DFT results

* γ-InSe [R3m], under an applied pressure of 3 GPa: r2SCAN+D4 computed band gap 0.90 eV; vs experiment: InSe (γ, R3m) at ambient pressure: band gap = 1.26 eV (single crystal, 300 K, direct)
* Ti4Pt4Ge3Si [Amm2]: r2SCAN+SOC computed band gap 0.95 eV
* W3C2 [R-3c]: r2SCAN+SOC computed band gap 0.00 eV
* tetragonal Li₂Al₂SiGe [P-4m2]: GGA-PBEsol computed band gap 0.00 eV
* rhombohedral ZnSiO₃ [R32]: HISS computed band gap 6.55 eV
* monoclinic C₂Cl₄S₂ [P2₁/c], under an applied pressure of 6 GPa: HSE06+D3(BJ) computed band gap 4.00 eV
* cubic KBaHf₂O₆ [Fm-3m]: LDA computed band gap 0.00 eV
* tetragonal CaAuAl [P4/nmm]: AM05 computed band gap 0.00 eV